The point defect Ca_Si in 4H-carborundum (4H polytype, charge +1, spin 3/2, on the quasi-cubic site of Si, about Cs symmetry, nucleus: C with 4 Si at 1.88 to 1.89 Å, 2.86 Å from the atom with the most spin, mean of 2 alike) was studied in DD-PBE0 on HSE06 geometries (remark: a state with opposed spins is lower; the ground state is unsure), where its isotropic ¹³C hyperfine coupling a equals 4.33 MHz, its axial ¹³C hyperfine coupling b (A∥ = a + 2b) equals 2.09 MHz and its net spin on the atom (in its Voronoi cell) equals 0.056 electrons.

Au on C's site in C (Fd-3m) (charge -2, spin 1/2, about Cs symmetry, nucleus: C with 4 C at 1.52 to 1.55 Å, 2.32 Å from the atom with the most spin) was studied in DD-PBE0 on HSE06 geometries, where its isotropic ¹³C hyperfine coupling a equals 28.4 MHz, its axial ¹³C hyperfine coupling b (A∥ = a + 2b) equals 2.62 MHz and its net spin on the atom (in its Voronoi cell) equals 0.023 electrons.